Simulation summary

When the (110) facet of orthorhombic Cu3TaSe2S2 (Cmm2, orthorhombic) is calculated with r²SCAN (remark: may be polar), the surface formation energy is 0.67 J/m2.

We ran r²SCAN on the (100) facet of orthorhombic Sc2Hf2ZrSi3 (Cmcm, orthorhombic) and found that its surface formation energy is 1.94 J/m2.

We ran r²SCAN on the (100) facet of monoclinic Ba4O(O2)3 (C2/m, monoclinic) and found that its surface formation energy is 0.46 J/m2.

We ran r²SCAN on the (0001) facet of rhombohedral VPt2N (R3m, rhombohedral) and found that its surface formation energy is 1.43 J/m2.